Calculated properties

Cd₅ZnS₅Te in P3m1, neutral vacancy on the S sublattice (V_{S}) (site 2 of 5), vs. pure elements, 36 atoms/cell
functional: mBEEF
remark: doubtful: it includes the strain energy of another functional's geometry
defect formation energy: 2.90 eV

Sb3AsTe3 in C2/m, neutral Te-on-Sb antisite (site 3 of 3), 42-atom cell, from the pure elements
functional: rVV10
defect formation energy: 0.91 eV

AuCu₄Sn in F4̄3m, neutral Au on the Sn site (Au_{Sn}), vs. pure elements, 24 atoms/cell
functional: vdW-DF2
remark: doubtful
defect formation energy: -0.34 eV

Y3AlN in Cmcm, neutral Y vacancy (14-fold site), 30-atom cell, from the pure elements
functional: PET-OMAD-S (machine-learned potential)
defect formation energy: 2.44 eV

Ga₂BAs₃ in I4̄m2, neutral Ga on the As site (Ga_{As}) (next to 4 Ga), vs. pure elements, 54 atoms/cell
functional: DFT (PBEsol)
remark: doubtful
defect formation energy: 1.49 eV

Ba₂Pd₄AuSb₃ in P4̄m2, neutral vacancy on the Pd sublattice (V_{Pd}) (site 2 of 3), vs. pure elements, 30 atoms/cell
functional: DFT (PBEsol)
defect formation energy: 1.17 eV

Ca₂Pt₃Cu in R3̄m, neutral Pt on the Ca site (Pt_{Ca}), vs. pure elements, 24 atoms/cell
functional: r2SCAN meta-GGA
defect formation energy: 1.85 eV

Sc₅Se₄ in I4/m, neutral vacancy on the Sc sublattice (V_{Sc}) (4-fold site), 27-site supercell, μ_Sc at the Sc-rich limit
functional: TM
remark: doubtful: it includes the strain energy of another functional's geometry
defect formation energy: 1.12 eV